[MS1] Fe2CoPdNi4 (space group P4/mmm), 1 + 1 superlattice: net spin moment = 1.40 μB per atom
[AM05] tetragonal Fe2Pt3Co (space group P4/mmm): net spin moment = 1.49 μB per atom
[LDA] tetragonal ordered HfTa0.5Nb0.5Mn2 (space group P4/mmm), 1:1 superlattice: net spin moment = 0.00 μB per atom
[WC] tetragonal CaUSi4 (space group I-4m2), 1:1 superlattice: net spin moment = 0.34 μB per atom
[r²SCAN+rVV10] CsMnBr3 (space group P63/mmc) (remark: not the ground state): net spin moment = 1.00 μB per atom
[GGA-PBEsol] cubic Cu3FeS4 (space group P-43m): net spin moment = 0.38 μB per atom
[HISS] MnCrB4 (space group P6/mmm), 2 + 2 superlattice: net spin moment = 0.87 μB per atom
[AM05+SOC] LaCeCu2Si2 (space group P-6m2), 2 + 2 superlattice: net spin moment = 0.11 μB per atom
[r²SCAN-L] tetragonal DyCuOTe (space group P4/nmm): net spin moment = 1.21 μB per atom
[GGA-PBEsol] hexagonal VPt2Ga (space group P63/mmc): net spin moment = 0.06 μB per atom
[r²SCAN] CoIrAl2 (space group P4/mmm), 2 + 2 superlattice: net spin moment = 0.10 μB per atom
[LDA] tetragonal Fe2Co2Al3Si (space group P4/mmm), 4:4 superlattice: net spin moment = 0.04 μB per atom
[HSE06+D3(BJ)] MnS2 (space group P63/mmc): net spin moment = 1.00 μB per atom
[MS1] tetragonal Fe2Pt2NiAuCu2 (space group P-4m2), 2:2 superlattice: net spin moment = 0.97 μB per atom
[GGA-PBEsol] orthorhombic Zr2Mn2Co2SnPb (space group Pmn21), 2:2 superlattice (remark: doubtful: the cells may be in different spin or electronic states, so their differences needn't come from the stated change): net spin moment = 0.38 μB per atom
[r²SCAN+D3(BJ)] ZrVTe4 (space group P-3m1), 2 + 2 superlattice: net spin moment = 0.22 μB per atom
[r²SCAN] tetragonal MnCoFe2 (space group P4/mmm), 1:1 superlattice: net spin moment = 1.97 μB per atom
[OFR2] trigonal Ni2Au (space group P-3m1): net spin moment = 0.42 μB per atom
[TASK] HfTiFe4Al2 (space group P4/nmm), 2 + 2 superlattice (remark: doubtful): net spin moment = 0.91 μB per atom
[GGA-PBEsol] Fe2Co2Ni3Pd3 (space group Pm), 1 + 1 superlattice: net spin moment = 1.20 μB per atom
[GGA-PBEsol] MnSeTe, 2D sheet, bilayer, parallel stacking, Se over Mn: net spin moment = 0.99 μB per atom
[TM] tetragonal CoNi (space group P4/mmm), 3:3 superlattice: net spin moment = 1.17 μB per atom; vs observed: Co0.5Ni0.5 (alloy, Fm-3m): saturation moment per atom = 1.14 μB
[AM05] tetragonal ordered ScHf0.5Ti0.5RuCo (space group P4mm), 1:1 superlattice: net spin moment = 0.03 μB per atom
[rVV10] trigonal vanadium(IV) telluride (space group P-3m1): net spin moment = 0.39 μB per atom